compound, space group, case, functional, remark, result
gas-phase reaction TeH(CF3) → Te + CHF3, -, -, CCSD(T)//PBE0-D3(BJ), not checked against measurements; the products need a change of spin, "ΔH‡ (298 K), one step 203.7 kJ mol⁻¹"
amorphous indium-gallium oxide (2:1 In:Ga), -, "19 non-hydroxyl O atoms (those within 4 Å of the defect) at an O vacancy holding two H (charge +2; as one H on metal and a hydroxyl; the missing O was bonded to 4 In; nearest metals In at 2.1 Å, In at 2.2 Å, In at 2.3 Å, In at 2.6 Å and In at 3.6 Å)", r²SCAN, "not checked against measurements; a learned potential made the glass; without the cell's charged background, about 0.2 eV higher per unit of positive charge", mean initial-state O 1s core-level shift (CLS) in binding energy vs. the same atoms without the defect 0.19 eV
the aqueous cleavage of the Si-N bond of Si(NH2)3-NH2 (a cluster model of silicon nitride) by H3PO4 with H3O⁺, -, "3 further explicit waters, etchant at 1 mol/L, its parts already together, associative path", ωB97M-V/SMD//B3LYP-D4, this method missed its lab check, "Gibbs free energy of the reactant complex relative to the separated reactants at 25 °C -51.9 kJ mol⁻¹; G_rel of the 1st TS (forming Si–O bond, 25 °C, zero at separated reactants) -40.3 kJ mol⁻¹; free energy of intermediate 1 (adduct) at 25 °C with respect to the separated reactants -69.1 kJ mol⁻¹; second-intermediate free energy referenced to the free reactants (adduct, 25 °C) -57.5 kJ mol⁻¹; Gibbs free energy change from the isolated reactants to the second transition state (involving 4 H transfers) at 25 °C -49.9 kJ mol⁻¹; free energy of adduct intermediate IM3 with respect to the isolated reactants at 25 °C -131.7 kJ mol⁻¹"
conversion of adsorbed Ir(CH₂CHCH₂) and adsorbed oxygen into adsorbed Ir(CH₂CCH₂) and adsorbed OH on Ir(211), -, -, RPBE//rev-vdW-DF2, -, activation barrier from reactants adsorbed at infinite separation 2.01 eV
"CHCHCHC(ads) → CHCHC(ads) + CH(ads) on O-covered Ru(0001), initial O coverage 11.8 atoms nm⁻²", -, 1.02 nm² cell, harmonic transition-state theory on RPBE//rev-vdW-DF2, "the layer rearranges into a higher form than its reference, and a lower one may exist", "log10 of the reverse rate coefficient in s⁻¹ per surface site at 300 °C, for unit coverages of the reacting species 5.7"
YNi₄Si, Cmmm, with the a axis shorter than b, r2SCAN + SOC + Boltzmann transport, the same calculation in r2SCAN missed its lab check, "electron mean free path in the a direction at 295 K, as the ρλ product over the electron-phonon resistivity 7.72 nm; b-axis electron mean free path at 295 K, ρλ/ρ_ph 8.01 nm; λ_c at 295 K, electron mean free path from (ρλ)_c/ρ_ph,c 6.90 nm; current-weighted electron mean free path along the a axis at 295 K 8.64 nm; current-weighted average electronic mean free path in the b direction at 295 K 9.18 nm; current-weighted electron MFP along c at 295 K 7.79 nm"
gas-phase electron-impact dissociative ionization e + SiH₃(NCO) → SiH₃⁺ + NCO + 2e, -, -, CCSD(T)//ωB97X-D3(BJ), not checked against measurements, reaction threshold energy from thermochemistry at 0 K 13.05 eV
Pt₂Si, I4/mmm, "chemical (antisite) disorder, long-range order parameter 0.75, where 1 is ordered and 0 random", GGA-PBEsol, "even the perfect host changes shape in PBEsol, so it may not keep this structure; the lattice partly rebuilt itself on relaxing; a cell changed shape, which a film might not allow", typical Si–Si NN distance 2.95 angstrom; typical interatomic distance from silicon to the closest platinum atom 2.37 angstrom; typical Pt–Pt NN distance 2.72 angstrom